Calculated properties

Within hybrid DFT (HSE06), Ba3Sr3As4P2 (space group P-62m) is found to have a calculated band gap of 0.95 eV.